When Cl substituting for Br (next to 2 Mg and 1 Ni) in Mg2NiBr6 [C2/m] (1 in 18) is calculated with DFT (LDA), the net spin moment of the cell is 6 μB and the largest spin moment on one atom is 1.341 μB.
When Re substituting for As (ReAs) (6-fold site) in arsenic triselenide (As2Se3) [C2/m] (1 out of 12) is calculated with TASK, the net spin moment of the cell is 2.004 μB and the largest spin moment on one atom is 1.704 μB.
We ran DFT-PBEsol on P substituting for O (PO) (5-fold site) in orthorhombic perovskite barium metaplumbate (1 out of 18) and found that its net spin moment of the cell is 1 μB and its largest spin moment on one atom is 0.501 μB.
When Sn substituting for Mo (SnMo) (site 2 of 2) in β-magnesium molybdate (1 out of 4) is calculated with DFT-r2SCAN, the net spin moment of the cell is 2 μB and the largest spin moment on one atom is 0.678 μB.